{"compound": "Au4RhY5", "space_group": "P4/mmm", "system": "neutral yttrium monovacancy (V(Y)) (site 2 of 3), 40-atom host supercell", "method": "MS0", "DOS within ~0.4 eV of EF [states/eV per atom]": 0.602}
{"compound": "PdZr2Ge2", "space_group": "C2/m", "system": "neutral germanium monovacancy (V(Ge)) (next to 1 Ge, 3 Pd and 5 Zr), 30-atom host supercell", "method": "HISS", "DOS within ~0.4 eV of EF [states/eV per atom]": 0.363}
{"compound": "Al4P2AsSb", "space_group": "I-4", "system": "neutral arsenic on the antimony site (As(Sb)), 40-atom cell, μi = μi(pure element)", "method": "LAK", "remark": "doubtful: it includes the strain energy of another functional's geometry", "defect formation enthalpy ΔHf [eV]": -1.05}
{"compound": "ZrSc2MgO", "space_group": "P4/mmm", "system": "neutral scandium monovacancy (V(Sc)), 40-atom cell, μi = μi(pure element)", "method": "r²SCAN", "defect formation enthalpy ΔHf [eV]": 1.78}
{"compound": "CrAg2O2", "space_group": "P-3m1", "system": "neutral chromium monovacancy (V(Cr)), 35-atom host supercell", "method": "r²SCAN", "average nearest-neighbor outward relaxation at the defect site [Å]": 0.229, "maximum host-atom displacement Δr_max [Å]": 0.250}
{"compound": "Sn4Rh5CoSc4", "space_group": "Pm", "method": "r²SCAN", "calculated bandgap [eV]": 0.00}
{"compound": "Hf4SbAs2P", "space_group": "P-6m2", "system": "(11-20)-oriented surface, slab thickness = 5.6 Å", "method": "r²SCAN", "vacuum work function [eV]": 4.17}
{"compound": "Zr8C3N2", "space_group": "C2/m", "system": "neutral carbon interstitial (C(i)), 26-atom cell, μi = μi(pure element)", "method": "r²SCAN", "defect formation enthalpy ΔHf [eV]": -2.34}
{"compound": "MoWS2Te2", "space_group": "R3m", "method": "HISS", "calculated largest spacing between adjacent energy levels near the Fermi level [eV]": 0.692, "calculated HOMO-LUMO energy gap ΔEHL [eV]": 0.692}
{"compound": "WFeIr6", "space_group": "P4/mmm", "system": "neutral Ir-on-Fe antisite, 32-atom cell, from the pure elements", "method": "GGA-PBEsol", "defect formation enthalpy ΔHf [eV]": 0.72}
{"compound": "AlInSe3", "system": "neutral selenium monovacancy (V(Se)) (next to 3 Al) in a sheet, 45-atom host supercell", "method": "MS1", "remark": "doubtful", "conduction band minimum below the vacuum level [eV]": 5.59}
{"compound": "Pd2Co", "space_group": "C2/m", "method": "HSE", "DOS within ~0.2 eV of EF [states/eV per atom]": 0.293, "spin polarization near EF [%]": -32.44, "highest spin magnetic moment among all atomic sites [μ_B]": 2.434}